PBEsol run on SrAgSbSe3 (space group P21/m) finished: incompressibility = 43 GPa
HSE06 run on Hf3TiO8 (space group Immm) finished: incompressibility = 228 GPa
PBEsol run on NaRb2As (space group P63/mmc, #194) finished: incompressibility = 15 GPa
optPBE-vdW run on AgCaSr (space group I4mm, #107) finished: incompressibility = 24 GPa